Computed values

orthorhombic ReNbS2Br2 [Imm2]
functional: r2SCAN+rVV10
magnetic moment per atom: 0.00 μ_B/atom

Cs2MgFe(CN)6 [Fm-3m]
functional: r2SCAN+rVV10
magnetic moment per atom: 0.00 μ_B/atom

orthorhombic Lu2Ba3O6 [Pmmn]
functional: r²SCAN
magnetic moment per atom: 0.00 μ_B/atom

monoclinic Al2CdNa2Te5 [C2]
functional: HSEsol
magnetic moment per atom: 0.00 μ_B/atom

Tl2CdSiTe4 [I-42m]
functional: HSEsol
magnetic moment per atom: 0.00 μ_B/atom

trigonal AlInSrAs2 [P-3m1]
functional: r2SCAN+rVV10
magnetic moment per atom: 0.00 μ_B/atom

Ca3Cu3AsP2 [P63/mmc]
functional: r2SCAN+rVV10
magnetic moment per atom: 0.00 μ_B/atom

tetragonal PrSi2 [I4_1/amd]
functional: r²SCAN
remark: 4f moments left out
magnetic moment per atom: 0.00 μ_B/atom